First-principles data

rev-vdW-DF2 run on trigonal WMoSe2Te2 in P3m1, +2% biaxial strain in the (0001) plane, other dimensions held finished: me* = 0.84 m₀
DFT (PBE) run on TaS2, sheet, +1.2% biaxial strain in its plane finished: lowest q = 0 optical phonon frequency ν_opt (minus sign if imaginary) = 211.5 cm^-1
DFT (PBE) run on orthorhombic ZrTaSiGe in Pmmm, at 8 GPa finished: d_max from Si to its first coordination shell = 2.670 Å, ΔV/V0 = -5.200 %
MEAM (force field) run on monoclinic MnFe4Ni11 in Cm, +2.4% biaxial strain in the (010) plane finished: strain energy per atom = 8.843 meV per atom, average in-plane stress (tensile positive) = 5.058 GPa
GW (G0W0 from PBE) run on HfTiZr2O8 in P-42m, +3% uniaxial strain along [001], other dimensions held finished: calculated VBM–CBM gap = 4.85 eV
r2SCAN+rVV10 run on InGaNAs in R3m, +3.38% shear strain between [0001] and [1-100] finished: average DOS within approximately ±0.2 eV of the Fermi level = 0.308 states/eV per atom
r2SCAN+rVV10 run on tetragonal CeFeSi in P4/nmm (remark: doubtful: it includes the strain energy of another functional's geometry) finished: ΔEf = -0.46 eV per atom
DFT (PBE) run on cubic SiTi in Fm-3m, -1.5% biaxial strain in the (001) plane, other dimensions held finished: nearest-neighbor distance averaged over all atoms = 2.510 Å, min. Si–1NN distance = 2.510 Å, d_max from Si to its first coordination shell = 2.548 Å
DFT (PBE) run on WRe in Cmmm, -1% biaxial strain in the (100) plane finished: average DOS within approximately ±0.2 eV of the Fermi level = 0.829 states/eV per atom, mean carrier speed at the Fermi energy = 6.977 10⁵ m/s, strain energy per atom = 4.166 meV per atom, average in-plane stress (tensile positive) = -4.516 GPa
MACE-MPA-0 (machine-learned potential) run on rhombohedral Sr2LaRuO6 in R-3 (remark: not the ground state) finished: lowest q = 0 optical phonon frequency ν_opt (minus sign if imaginary) = 90.84 cm^-1
DFT-LDA run on Sc4PO4Cl in C2/m (remark: doubtful) finished: me* = 0.83 m₀
DFT (PBEsol) run on trigonal InBN2 in P3m1 (remark: doubtful) finished: total (electronic + ionic) dielectric constant = 24.4